Relaxed structures from a DFT study of the reaction SiH3Cl* → SiH3* + Cl* on Ni-terminated δ-Ni2Si(100) (axes b < a < c) precovered with 2.9 CH2CHCH2 per nm²

They can include metastable forms and reference structures, such as a clean host or a free molecule. Learned potentials proposed many of the starting structures, and made any amorphous part.

A slab (C9H15Ni48Si24), relaxed in rev-vdW-DF2 with the first 32 atoms held:
96
Lattice="10.2355 0 0 -0.551 10.2207 0 0 0 25" pbc="T T F"
Ni 0.311 1.679 6
Ni 7.85 4.234 6
Ni 5.154 6.789 6
Ni 2.457 9.344 6
Ni 4.737 0.949 6.646
Ni 2.041 3.504 6.646
Ni 9.58 6.059 6.646
Ni 6.883 8.614 6.646
Si 9.008 0.055 6.872
Si 6.311 2.61 6.872
Si 3.615 5.165 6.872
Si 0.918 7.72 6.872
Si 2.542 1.332 7.232
Si -0.155 3.887 7.232
Si 7.384 6.443 7.232
Si 4.687 8.998 7.232
Ni 8.507 2.226 7.459
Ni 5.81 4.782 7.459
Ni 3.114 7.337 7.459
Ni 0.417 9.892 7.459
Ni 6.777 0.401 8.104
Ni 4.081 2.956 8.104
Ni 1.384 5.511 8.104
Ni 8.923 8.067 8.104
Ni 0.762 2.154 8.508
Ni 8.3 4.709 8.508
Ni 5.604 7.264 8.508
Ni 2.907 9.819 8.508
Ni 9.268 0.329 9.154
Ni 6.571 2.884 9.154
Ni 3.874 5.439 9.154
Ni 1.178 7.994 9.154
Si 9.83 6.329 9.24
Si 4.986 1.222 9.323
Si 7.131 8.888 9.341
Si 2.319 3.763 9.361
Si 6.057 5.04 9.74
Si 0.662 10.154 9.728
Si 8.768 2.468 9.778
Si 3.33 7.588 9.8
Ni 0.102 4.135 9.872
Ni 7.624 6.706 9.887
Ni 4.905 9.244 9.94
Ni 2.799 1.589 9.969
Ni 7.183 0.839 10.49
Ni 4.558 3.471 10.627
Ni 1.803 5.903 10.59
Ni 9.361 8.572 10.606
Ni 7.86 4.263 11.034
Ni 5.174 6.764 11.044
Ni 0.424 1.64 11.081
Ni 2.383 9.435 11.104
Ni 9.565 6.034 11.423
Ni 4.713 0.979 11.571
Ni 2.061 3.456 11.622
Ni 6.833 8.551 11.575
Si 0.877 7.692 12.006
Si 8.339 10.187 12.049
Si 6.299 2.553 12.056
Si -0.156 3.846 12.148
Si 3.545 5.148 12.114
Ni 8.514 2.184 12.175
Si 7.384 6.413 12.179
Ni 3.086 7.339 12.226
Si 4.636 9.022 12.279
Si 2.605 1.312 12.398
Ni 5.861 4.784 12.485
Ni 0.246 9.841 12.572
Ni 6.751 0.381 12.834
Ni 1.231 5.507 12.984
Ni 8.938 7.82 13.01
Ni 4.145 3.106 13.056
C 2.484 0.79 14.333
C 1.025 0.616 14.384
H 0.413 1.525 14.37
C 6.233 4.61 14.446
H 2.489 10.065 14.424
H 7.278 4.319 14.587
C 9.164 6.678 14.642
C -0.157 9.604 14.613
H 8.483 5.825 14.693
C 5.281 3.564 14.799
C 0.322 6.236 14.812
H -0.074 4.12 14.922
C 0.702 4.891 14.877
H 6.001 5.6 14.864
H 9.022 9.616 14.893
H 2.882 1.538 15.021
C 3.919 3.829 14.979
H 3.606 4.877 14.978
H 0.446 8.796 15.022
H 5.681 2.576 15.059
H 1.065 6.98 15.119
H 1.654 4.621 15.327
H 8.859 7.43 15.388
H 3.291 3.154 15.56
